Calculated properties

r2SCAN+rVV10 gives K2PtTe2 (space group Immm) a stiffness coefficient c44 of 13.9 GPa, a stiffness coefficient c55 of 3.5 GPa and a stiffness coefficient c66 of 16.9 GPa.
r2SCAN predicts that YbNi2B2C (space group I4/mmm) has a stiffness coefficient c11 of 283 GPa, a stiffness coefficient c12 of 123 GPa, a stiffness coefficient c13 of 137 GPa, a stiffness coefficient c33 of 304 GPa, a stiffness coefficient c44 of 70.0 GPa and a stiffness coefficient c66 of 150 GPa.